Experiment gives SiC (cubic, F-43m) a smallest direct gap of 6.0 eV (300 K).
Task: estimate the GW (G0W0@r²SCAN) result for 21H-SiC in P3m1.
Answer: calculated lowest direct bandgap 4.11 eV, quasiparticle weight at the valence band maximum 0.80 and renormalisation factor Z at the conduction-band minimum 0.83

Q: What does r²SCAN give for Li4TiIrO6 in C2?
A: The absolute difference between majority- and minority-spin VBM energies is 0.18 eV and the spin splitting between the conduction band edges is 1.92 eV.